Calculated properties

We ran HSE06 on r²SCAN geometries on an In atom (bonded to 5 O; 3.95 Å from the defect) at interstitial H (charge -1; as a hydroxyl; nearest metals Ga at 2.4 Å, Zn at 2.8 Å, In at 2.9 Å, Ga at 3.0 Å and Ga at 3.2 Å) in low-density amorphous structure of InGaZnO4 at 5.24 grams per cubic centimetre (remark: such values missed their lab check, which had only other elements; a learned potential made the glass; it may ionize in a larger cell; metals trap two of the electrons, and in HSE06 such forms are almost never as stable as charge +1; includes a lasting rearrangement of the glass) and found that its nuclear quadrupole interaction constant C_Q(¹¹⁵In) is -242 MHz.